scalar-relativistic PBE0 run on pair of neutral B and Sn atoms in vacuum, head-on approach along the lowest potential curve found, at the stated c.m. energy (remark: not checked against measurements) finished: minimum interatomic separation R_min in a collision at 1 eV = 1.627 Å, minimum interatomic separation R_min in a collision at 3 eV = 1.533 Å, minimum interatomic separation R_min in a collision at 10 eV = 1.345 Å, minimum interatomic separation R_min in a collision at 30 eV = 1.105 Å, minimum interatomic separation R_min in a collision at 100 eV = 0.828 Å, minimum interatomic separation R_min in a collision at 300 eV = 0.612 Å
rev-vdW-DF2 run on CH3CH(CH2)CH3 on Al-terminated RuAl(100) finished: q_Bader(ads) = -0.84 e, work function change upon adsorption at one adsorbate per 1.07 nm² = 0.18 eV, highest harmonic vibrational frequency of the adsorbate = 2990 cm⁻¹
rev-vdW-DF2 run on reaction Ru(C6H6)* + O* → Ru(cyclo[CCHCHCHCHCH])* + OH* on Ru(10-11) finished: breaking C-H bond distance at the TS = 1.49 Å, H-O separation at the saddle point for the nascent bond = 1.21 Å, TS imaginary mode frequency with a frozen slab (absolute value) = 1484 cm⁻¹, net Bader charge on the adsorbate in the activated complex = -0.95 e, ZPE(TS) − ZPE(reactant state) = -0.12 eV
ωB97M-V//ωB97X-D3(BJ) run on gas-phase dissociation RhCp(CO)⁺ → RhCp⁺ + CO (remark: not checked against measurements) finished: ΔE of dissociation at 0 K = 1.52 eV
CCSD(T)//PBE0-D3(BJ) run on gas-phase reaction BMe2(NC4H8) → BMe2 + NC4H8, NC4H8: pyrrolidino (remark: not checked against measurements) finished: bond dissociation enthalpy (BDE) at 298 K = 520.4 kJ/mol
dielectric-dependent range-separated hybrid r²SCAN run on isolated Cu adatom on an unsupported 1T-HfS2 monolayer (remark: a shallow level, mostly set by the cell's size; depends on the cell's size; such values missed their lab check) finished: (+1/0) level relative to the valence band maximum = 2.34 eV, (+1/0) level's depth below the conduction band minimum = 0.71 eV, ε(+1/0) vs. vacuum = -5.15 eV
DFT (r2SCAN) run on amorphous mixed oxide of indium, gallium and zinc in the atomic proportions 1:3:6, O atom (bonded to 1 In and 3 Zn; 3.98 Å from the defect) at interstitial H (charge -1; as a hydroxyl; nearest metals Zn at 2.4 Å, Ga at 2.4 Å, Zn at 2.6 Å, Ga at 2.9 Å and Zn at 3.2 Å) (remark: such values missed their lab check; a learned potential made the glass; it may ionize in a larger cell; metals trap two of the electrons, and in HSE06 such forms are almost never as stable as charge +1) finished: ¹⁷O quadrupolar coupling constant C_Q = -1.86 MHz, EFG asymmetry parameter η = 0.85
rev-vdW-DF2 run on SiClI on Si-terminated Mo3Si(110) (remark: this method missed its lab check) finished: ΔE_form (ref. HCl(g), SiH4(g), HI(g), H2(g)) = -2.80 eV
rev-vdW-DF2//r²SCAN+rVV10 run on amorphous HfO2 with 6.7 OH per nm², reaction Si(nPr)(OMe)3 → Si(nPr)(OMe)2* + OMe* (with further changes of bonds; Si(nPr)(OMe)3 = trimethoxy(propyl)silane), 1.19 nm² cell (remark: r2SCAN+rVV10 missed its lab check on barriers; a lower path may exist; one patch of a glass that a learned potential made) finished: reaction barrier from the adsorbed state = 0.79 eV, E_TS − E(separated reactants) = -0.42 eV
DFT (r2SCAN) run on amorphous mixed oxide of indium, gallium and zinc in the atomic proportions 2:1:3, O atom (bonded to 1 In and 2 Zn; to 2 In and 2 Zn without the defect; 3.47 Å from the defect) at interstitial H (charge +1; as a hydroxyl; nearest metals Zn at 2.3 Å, Zn at 2.4 Å, Ga at 2.5 Å, In at 2.9 Å and In at 2.9 Å) (remark: such values missed their lab check; a learned potential made the glass; the sign means little, as η is near 1) finished: ¹⁷O quadrupolar coupling constant C_Q = -2.59 MHz, EFG asymmetry parameter η = 0.97
transition-state theory on r²SCAN+rVV10 run on amorphous Al2O3 film surface with an areal OH density of 7.2/nm², reaction MoCl5 → MoCl4* + Cl* at a full inhibitor layer of aniline (bound by aniline + OH* → C6H6N* + H2O; 4.5 per nm²), 1.11 nm² periodic slab, gas held at 10 Pa (remark: not checked against measurements; a structure isn't fully relaxed; from a constrained structure, not a true saddle; one patch of a glass that a learned potential made; the slab has a lower form; with estimated vibrations) finished: log10 of the attempt frequency for reaction from the adsorbed state in s⁻¹ at 400 °C = 10.3, log10 of the first-order rate constant for reaction of the adsorbed species, in s⁻¹, at 400 °C = -16.1
a collision-limit estimate on ωB97M-V//PBE0-D3(BJ) run on gas-phase reaction Zr(NMe2)(OMe)3 → Zr(OMe)3 + NMe2 (remark: not checked against measurements) finished: log10 of an upper bound on the high-pressure rate constant in s⁻¹ at 200 °C = -19.0, log10 of an upper bound on the high-pressure rate constant in s⁻¹ at 300 °C = -12.3, log10 of an upper bound on the high-pressure rate constant in s⁻¹ at 400 °C = -7.5
HSE06 ΔSCF on r²SCAN geometries run on underdense amorphous InGaZnO4 of density 4.75 g/cm³, Ga atom (neighbours O at 1.80, 1.80, 1.86 and 1.97 Å; nearest metal Zn at 2.96 Å; 2.42 Å from the defect) at interstitial H (charge +1; as a hydroxyl; nearest metals Ga at 2.4 Å, In at 2.6 Å, Zn at 2.8 Å, Ga at 3.2 Å and Zn at 3.3 Å) (remark: not checked against measurements; a learned potential made the glass; without the cell's charged background, about 0.2 eV higher per unit of positive charge) finished: Ga 2p core-level binding energy shift relative to the Ga average in the defect-free film = 0.34 eV
r²SCAN + spin-orbit coupling + Boltzmann transport with a constant mean free path run on Mg4Ir7As6 [Im-3m], r2SCAN structure (remark: the same calculation in r2SCAN missed its lab check) finished: 1/(e·abs(mean R_H)) at 295 K = 1.66 ×10²² cm⁻³, Hall mobility per nm of mean free path at 295 K = 1.15 cm²/(V s)
harmonic transition-state theory on rev-vdW-DF2 run on Al(CH2CHCH2)(C2H5)2* → Al(C2H5)2* + CH2CHCH2* on Al/Co-terminated CoAl(110) (remark: this method missed its lab check on barriers; the saddle has no imaginary mode on a rigid slab) finished: log10 of the reverse rate constant in s⁻¹ at 300 °C, per site at unit coverages = 10.6, log₁₀ of the surface reaction probability per collision from the gas phase at 300 °C = 0.0
DFT (r2SCAN) run on amorphous mixed oxide of indium, gallium and zinc in the atomic proportions 4:2:3, O atom (bonded to 2 In and 1 Ga; 3.46 Å from the defect) at interstitial H (charge -1; as a hydroxyl; nearest metals Zn at 2.4 Å, Zn at 2.6 Å, Ga at 2.7 Å, In at 2.8 Å and In at 2.8 Å) (remark: not checked against measurements; a learned potential made the glass; metals trap two of the electrons, and in HSE06 such forms are almost never as stable as charge +1; without the cell's charged background, about 0.2 eV higher per unit of positive charge; with the core hole its sign may differ) finished: initial-state O 1s core-level shift (CLS) from the mean O binding energy in the defect-free film = 0.19 eV, defect-induced initial-state shift in the O 1s binding energy of the same atom = -0.12 eV
DFT (r2SCAN) run on alpha-quartz silica [P3221, trigonal], P_i (remark: this charge state isn't settled) finished: nearest-neighbor P-O distance (charge state +3) = 1.50 Å, nearest-neighbor P-O distance (charge state +2) = 1.57 Å, nearest-neighbor P-O distance (charge state +1) = 1.60 Å, nearest-neighbor P-O distance (charge state 0) = 1.66 Å, nearest-neighbor P-O distance (charge state -1) = 1.65 Å, nearest-neighbor P-Si distance (charge state -3) = 2.29 Å
r²SCAN with HSE06 band edges run on ordered Hf0.5Zr0.5O2 [P21, monoclinic], Ge_Hf, alloy with ordered site occupancies (remark: such peaks were too low in GaN) finished: peak emission energy E_em for hole capture at charge -2 (if radiative) = 2.33 eV
rev-vdW-DF2 run on surface decomposition of CoH(PF3)4* to Co(PF3)4* + H* on the Si termination of CoSi2(111) (remark: this method missed its lab check) finished: activation barrier relative to the adsorbed reactant = 0.88 eV, transition-state energy relative to the gas-phase reactant = 0.33 eV
r²SCAN+rVV10 run on Cu(111) (clean surface), reaction Ru(tmm)(CO)3 → Ru(tmm)(CO)2* + CO* (Ru(tmm)(CO)3 = tricarbonyl(trimethylenemethane)ruthenium) at a full inhibitor layer of hexanethiol (bound by HexSH → C6H13S* + ½ H2; 6.1 per nm²), less one molecule per cell,, slab cell with a surface area of 1.48 nm² (remark: not checked against measurements; the inhibitors move aside, over an unknown barrier) finished: reaction energy to the adsorbed products, relative to the separated reactants = 1.96 eV
PBEsol on r²SCAN geometries run on Ti2N (dititanium nitride) [P42/mnm, tetragonal], germanium diffusing by the vacancy mechanism, occupying the Ti lattice site, associated with a missing Ti atom (remark: the same calculation in r2SCAN missed its lab check) finished: activation energy for diffusion with a frozen-in vacancy concentration = 1.51 eV
r²SCAN on r²SCAN+rVV10 geometries run on amorphous SiC:H with a hydrogen content of 42 at.% (simulation cell Si40C44H60), one HF molecule, one amorphous cell, at the diffusion path's bottleneck, nearest atom 1.13 Å from its center in the gas-free matrix, minimum penetrant–matrix distance H–H 1.68 Å (remark: not checked against measurements; the glass is a bond-switching model) finished: permeation barrier (highest point on the lowest-barrier path through the glass, relative to the free gas) = 0.83 eV, bottleneck energy of the easiest diffusion path through the glass, relative to the most stable site = 1.18 eV
PBE0-D3(BJ)/SMD//B3LYP-D4 with 12 explicit outer waters run on the aqueous equilibrium H3PO2 ⇌ H2PO2⁻ + H⁺, ligand, in any protonation state: hypophosphite (remark: the method's mean absolute error on like measurements is 1.6 log units) finished: pKa value at 25 °C = 1.3
optB88-vdW//PBE0-D3(BJ) run on gas-phase reaction Hf2I8 → 2 HfI4 (remark: not checked against measurements) finished: ΔH_diss(298 K) = 14.7 kJ/mol